Computed values

| crystal | space group | theory | average net Bader charge per Ca atom [e] | average net Bader charge per Mg atom [e] | average net Bader charge per Cu atom [e] | average net Bader charge per Sn atom [e] |
|---|---|---|---|---|---|---|
| Ca-Mg-Cu-Sn compound CaMg2Cu2Sn2 | R-3m, rhombohedral | r2SCAN | 1.41 | 1.52 | -0.70 | -1.52 |